Computed values

r²SCAN+D3(BJ) run on PF3 (phosphorus(III) fluoride) (Ama2), 2 GPa finished: volume = 14.2 Å³/atom